First-principles data

- defect chalcopyrite cadmium indium telluride: DFT (r2SCAN) calculated bandgap energy 1.4 eV [observed: band gap 1.15 eV (indirect)]
- GdRu4Sn4Sb2 (I-42m): DFT (r2SCAN) largest atomic magnetic moment 7.07 μ_B, magnetisation μ_0M 0.00 T, absolute value of the spin polarization at E_F 0.0 %, magnetic energy difference ΔE = E_other − E_FM (lowest-energy other order) -1 meV per magnetic atom